formula	case	theory	remark	result
clean alpha-Al₂O₃ (11̄02)	ordered monolayer of the alcohol C18H38O (R-OH → RO* + H*, R = octadecyl, H* on a surface anion)	BEEF-vdW on rev-vdW-DF2 geometries	not checked against measurements; a small difference, which magnifies errors	reaction energy per added molecule (on going from 2.74 to 4.11 per nm², negative if favourable) -2.5 eV
bare Pt(111) substrate	ordered monolayer of the phosphonic acid C12H24F3O3P (R-PO(OH)2 → RPO3H* + ½ H2, R = 12,12,12-trifluorododecyl)	BEEF-vdW on rev-vdW-DF2 geometries	not checked against measurements; a small difference, which magnifies errors; at one density or more, includes a rearrangement of the surface	reaction energy per added molecule (on going from 4.28 to 5.00 per nm², negative if favourable) 1.2 eV
clean AlN(101̄0) surface	ordered monolayer of the phosphonic acid C6H6F9O3P (R-PO(OH)2 → RPO3H* + H*, R = 1H,1H,2H,2H-perfluorohexyl, H* on a surface anion)	optB88-vdW on rev-vdW-DF2 geometries	not checked against measurements; a small difference, which magnifies errors; at one density or more, protons moved, so the layer isn't quite the equation's product	reaction energy per added molecule (on going from 2.16 to 2.59 per nm², negative if favourable) -6.5 eV; reaction energy per added molecule (on going from 2.59 to 3.24 per nm², negative if favourable) -8.2 eV
bare Rh(111) substrate	ordered monolayer of the thiol C6H6S (R-SH → RS* + ½ H2, R = phenyl)	BEEF-vdW on rev-vdW-DF2 geometries	not checked against measurements; a small difference, which magnifies errors; at one density or more, a ring has leant over, and binds through its carbons	reaction energy per added molecule (on going from 3.22 to 4.02 per nm², negative if favourable) -1.3 eV; reaction energy per added molecule (on going from 4.02 to 4.60 per nm², negative if favourable) -2.5 eV
pristine (110) surface of rutile TiO₂	ordered monolayer of the amine C4H11N (R-NH2 → RNH2*, R = butyl)	optB88-vdW on rev-vdW-DF2 geometries	not checked against measurements; sensitive to the slab's thickness; a small difference, which magnifies errors	reaction energy per added molecule (on going from 2.61 to 3.49 per nm², negative if favourable) -1.2 eV
bare rutile SnO2(110)	ordered monolayer of the phosphonic acid C8H19O3P (R-PO(OH)2 → RPO3H* + H*, R = octyl, H* on a surface anion)	rev-vdW-DF2	not checked against measurements; sensitive to the slab's thickness; a small difference, which magnifies errors; at one density or more, not every molecule is bonded to the surface; at one density or more, a proton has passed between the heads, so the equation gives their average form	reaction energy per added molecule (on going from 3.11 to 4.66 per nm², negative if favourable) -1.7 eV
(1̄11) face of bare monoclinic ZrO₂	ordered monolayer of the thiol C12H23F3S (R-SH → RS* + H*, R = 12,12,12-trifluorododecyl, H* on a surface anion)	optB88-vdW on rev-vdW-DF2 geometries	not checked against measurements; a small difference, which magnifies errors; at one density or more, protons moved, so the layer isn't quite the equation's product	reaction energy per added molecule (on going from 2.25 to 4.51 per nm², negative if favourable) -1.7 eV
bare Ir(111)	ordered monolayer of the phosphonic acid C8H19O3P (R-PO(OH)2 → RPO3* + H2, R = octyl)	optB88-vdW on rev-vdW-DF2 geometries	not checked against measurements; a thicker slab probably binds a little more strongly; a small difference, which magnifies errors	reaction energy per added molecule (on going from 3.93 to 4.49 per nm², negative if favourable) -2.2 eV; reaction energy per added molecule (on going from 4.49 to 5.24 per nm², negative if favourable) -1.6 eV